compound; symmetry; system; functional; room-temperature resistivity [μΩ-cm]
monoclinic zirconium carbide Zr6C5; C2/m, no. 12; -; r2SCAN; 20.5
orthorhombic Ru-Rh-Ni-Al compound Ru2RhNiAl4; Pmm2, no. 25; -2% uniaxial strain along [100]; r2SCAN; 5.0
tetragonal lanthanum copper iridium phosphide LaCuIrP2; I-4m2, no. 119; -; PBEsol; 74.7
hexagonal Ti2NbC2Si; P6_3mc, no. 186; -; r2SCAN; 18.1